Calculated properties

AcCd2BiO6 (R3), R3 atomic arrangement with 62% mixed pairs
functional: B1WC
theoretical band gap: 1.91 eV

MgHfPt4Ga2 (Amm2)
functional: optPBE-vdW
theoretical band gap: 0.00 eV

scheelite strontium tungstate (I4_1/a), (110) plane strained biaxially by -1.2%
functional: r2SCAN
theoretical band gap: 4.80 eV

C6H15N3O7 (P2_1), external pressure of 3 GPa
functional: HSE06+D3(BJ)
theoretical band gap: 5.77 eV

CdHgS2 (R3m), +0.75% biaxial strain in the (10-10) plane
functional: HSE06
theoretical band gap: 1.04 eV

HfWSe4 (P2/m), +2.25% biaxial strain in the (001) plane
functional: rVV10
theoretical band gap: 0.00 eV

C12H12O4 (C2/m), external pressure of 4.5 GPa
functional: rev-vdW-DF2
theoretical band gap: 4.27 eV

Sc2Y2GaN5 (R-3m), in the unit cell of Sc2In2GaN5
functional: evGW0@r²SCAN
theoretical band gap: 0.79 eV

Li2MgBeN2 (R3m)
functional: mTASK
theoretical band gap: 3.88 eV

NiGeO3 (R-3), R-3 atomic arrangement with 62% mixed pairs
functional: HSE06
remark: not the ground state
theoretical band gap: 1.66 eV

SiCN2 (Pmn21)
functional: HSE06+D3(BJ)
theoretical band gap: 2.81 eV

TiMo2S6 (P-31m)
functional: HSE06
theoretical band gap: 0.00 eV